DFT results

Crystal  System  Theory  Remark  E_TS (ref. neutral passivated site + h⁺ at the Si0.75Ge0.25 VBM) [eV]
Si-centred dangling bond with mixed Si₂O back-bonding near SiO2 on Si-strained Si0.75Ge0.25(001)  0.7 Å into the Si0.75Ge0.25 from interface 2, total charge +1, reaction: Si-F → bare Si + F in a nearby bond  DFT (r2SCAN)  one path at one site in one model; more than one step, with one saddle converged; not checked against measurements  3.13